[r2SCAN meta-GGA] CrPd [Cmcm], (021) surface: work function Φ = 4.35 eV